DFT results

| Crystal | Symmetry | System | Functional | Result |
|---|---|---|---|---|
| CsC2O2 | C2/m | +2.4% uniaxial strain along [010] | DFT (r2SCAN) | energy relative to the unstrained structure 0.887 meV/atom; uniaxial stress σ (positive in tension) 0.653 GPa |
| AlZnNi$_{3}$Ca | P2/m, #10 | uniaxial strain ∥ [100]: -1.5%, transverse dimensions constant | DFT (PBEsol) | mean density of states in a window of roughly ±0.2 eV centred on E$_{F}$ 0.557 states/eV per atom; energy relative to the unstrained structure 1.956 meV/atom; uniaxial stress σ (positive in tension) -2.950 GPa |